First-principles data

the reaction HCOOH* → COOH* + H* on Ru(0001) precovered with 2.5 acac per nm², 1.59 nm² cell, acac: acetylacetonate / harmonic transition-state theory on r2SCAN+rVV10//rev-vdW-DF2 (remark: the same calculation in rev-vdW-DF2 missed its lab check on clean surfaces' barriers; the saddle is mainly another motion than the bond's breaking) / decadic logarithm of the forward rate coefficient in s⁻¹ at 200 °C: 12.1 / decadic logarithm of the forward rate coefficient in s⁻¹ at 300 °C: 12.3 / decadic logarithm of the forward rate coefficient in s⁻¹ at 400 °C: 12.4 / 300 °C reverse rate constant per site at unit coverages, log10(k/s⁻¹): 3.7
α-cristobalite SiO2(101) surface with 4.9 single silanol groups per nm², O atom (in C8H24GeO2SbSi2; bonded to C and Ge; accepting an H bond from O; one of 2 alike) of the adsorbed product of the step O-Ge(OMe)3* + Sb(SiMe3)3 → O-Ge(OMe)2(Sb(SiMe3)2)* + SiMe3(OMe) (earlier: Ge(OMe)4 binds at O-H and loses OMe as MeOH), coverage 0.61 per nm² / r2SCAN+rVV10 (remark: the product may have lower forms) / bond distance R(O–C): 1.43 Å / bond distance R(O–Ge): 1.80 Å / H···A contact length of the accepted hydrogen bond (D = O): 1.79 Å / height h above the top non-H atom of the adsorbate-free slab: 1.2 Å
HfO2 [Pca21], Ti on Hf's site next to interstitial H, charge 0, C1 symmetry / r2SCAN / H–O bond length at the defect: 0.971 Å / H···O distance from the defect H atom to the nearest acceptor it points toward: 2.074 Å / net μ_spin: 1 μ_B
TaSi2 [No. 180], substrate-free layer, 0.87 nm thick, parallel to the (0001) plane, 4 atomic layers, 300 K, current along [10-10] / r2SCAN (remark: not checked against measurements) / ballistic conductance divided by width (Gb/W): 5.85 G₀/nm / Sharvin conductance per unit cross section GSh/A: 0.518 ×10¹⁵ S/m² / Sharvin conductance per unit area relative to the bulk value: 1.46 / ratio of electrical conductivity to that of the bulk for a common constant relaxation time: 1.16
free-standing (-111) slab of monoclinic (P21/c) ZrO2 with 5 cation layers, with 4 × (O replaced by NH) on each face per 44 Å² cell / r2SCAN+rVV10 (remark: not checked against measurements) / mean bond length of N bound to 4 cations inside the film: 2.15 Å / mean Bader atomic charge of N with cation coordination number 4 inside the film: -1.68 e
β-Ga2O3 [No. 12], Ca_Ga–v_O complex, charge +2, spin 1/2, on the Ga site with 4 O at a mean 1.84 Å and the O site with 3 Ga at a mean 1.91 Å, about C1 symmetry, nucleus: Ca with 5 O at 2.10 to 2.71 Å, part of the defect, 2.34 Å from the atom with the most spin / r2SCAN on HSE06 geometries / CQ(⁴³Ca): 3.59 MHz / ∫(ρ↑ − ρ↓) dV over the atom's Voronoi cell: -0.004 electrons
CoCp2 adsorbed on hydroxylated wurtzite ZnO(0001), with 5.6 bridging OH per nm², coverage 0.92 per nm², intact / r2SCAN+rVV10 (remark: not checked against measurements; the slab has an unscreened polarization field; at best metastable, as a reacted form is lower in r2SCAN+rVV10) / E_ads (negative for stable adsorption): -0.77 eV
GaN, As_N–Be_i complex, charge +2, atom: Ga with 3 N at 1.89 to 2.02 Å, 1 As at 2.26 Å and 1 Be at 2.58 Å, 2.3 Å from the defect / HSE06 ΔSCF on r2SCAN geometries (remark: such values missed their lab check, which had only other elements) / binding-energy shift of the Ga 2p photoemission peak from its position in the defect-free material: 0.89 eV
CdTe, B_i / r2SCAN+rVV10 / shortest B–Te separation, defect charge +3: 2.20 Å / shortest B–Cd separation, defect charge +1: 2.14 Å / shortest B–Te separation, defect charge 0: 2.07 Å / shortest B–Te separation, defect charge -1: 2.14 Å
post-reaction complex of the abstraction TaCl5 + GeH3 → TaCl4 + GeH3Cl in the gas phase, doublet / ωB97M-V//ωB97X-D3(BJ) (remark: not checked against measurements; strong spin-orbit coupling is left out) / H − H(separated reactants) at 298 K: -98.0 kJ mol⁻¹
AuAl2 [No. 225], solute Fe atoms, rich limits set by the pure elements or spontaneous vacancies, ignoring other compounds / RPBE on r2SCAN geometries (remark: the same calculation in r2SCAN missed its lab check; this route is in doubt) / activation energy for Al-vacancy-mediated diffusion at equilibrium under Au-rich conditions, referenced to the most stable site: 1.60 eV / Q (V_Al mechanism, equilibrium, Al-rich, from the most stable site): 3.90 eV
bare C54-TiSi2(001), surface Ti atom (bonded to 8 Si, and to Si and Br of the adsorbate; level with the adsorbate-free surface's top heavy atom; one of 2 alike) beside reacted SiBr4 (split into Br2Si (on Si and Ti) and 2 × Br (on Ti)), coverage 0.64 per nm² / PBEsol ΔSCF on r2SCAN+rVV10 geometries (remark: its lab check passed, but had no case like this; the thin slab distorts; the surface is metastable, as it has a lower form; its calibration, in a metal, may not carry over; other products may be lower) / Ti 2p3/2 BE (vs. EF, one-point calibration to experiment): 453.77 eV